Computed values

At the r2SCAN+U level, MnAs2O7 (P21) shows an elastic stiffness C11 of 152 GPa, an elastic stiffness C12 of 46.4 GPa, an elastic stiffness C13 of 47.2 GPa, an elastic stiffness C22 of 94.8 GPa, an elastic stiffness C23 of 60.9 GPa and an elastic stiffness C33 of 101 GPa.

At the r2SCAN level, V3Ru2Pt3 (#71) (remark: metallic, and in good metals electrons carry most of the heat) shows a bulk/shear modulus ratio of 2.02, a longitudinal sound velocity vL of 5.31 km/s, a vt of 2.90 km/s, an average speed of sound of 3.23 km/s, a Debye characteristic temperature of 398 K and a minimal lattice thermal conductivity (k_min) of 1.1 W/m-K.

At the r2SCAN level, Y5Ni2Bi (I4/mcm) shows a Bi 6p electron count per atom (filled states) of 3.8 and a Bi 6p-band center vs. EF (occupied states) of -3.06 eV.

At the r2SCAN level, Mg6AgSn (#187) shows an average volume per atom of 21 Å³ per atom.

According to r2SCAN, HfCuSn (#186) has a mean Bader atomic volume of hafnium of 15.9 Å³, a mean Bader atomic volume of copper of 15.6 Å³ and a mean Bader atomic volume of tin of 23.5 Å³.

According to r2SCAN, MnCu3 (#59) has a density of states at the Fermi level of 0.34 per eV per atom.

At the r2SCAN+rVV10 level, Cs4HSeCl (#107) shows a hole effective mass in the ab plane of 1.5 m_0.

According to r2SCAN, Li2SrNiH8 (#164) has a closest Ni–H contact distance of 1.48 angstrom, a closest Li–H contact distance of 1.85 angstrom and a closest Sr–H contact distance of 2.62 angstrom.